Computed values

Calculations on the gas-phase abstraction MoH2(EtCp)2 + CH3 → MoH(EtCp)2 + CH4 with ωB97X-D3(BJ) yield a q_Hirshfeld(Mo) in product 1 of 0.36 e, a length of the new carbon–hydrogen bond in the second reaction product of 1.10 Å, a Mayer bond order of the second product's new carbon–hydrogen bond of 1.00 and a net charge on C in the second product from Hirshfeld population analysis of -0.17 e.
With ωB97X-D3(BJ), we obtain for the gas-phase abstraction Mo(PhMe)2 + H → Mo(cyclo[C(CH2)CHCHCHCHCH])(PhMe) + H2 a q_Hirshfeld(Mo) in product 1 of 0.39 e, a bond length d_H-H (new bond in product 2) of 0.76 Å and a Mayer BO (new H-H bond, product 2) of 1.00.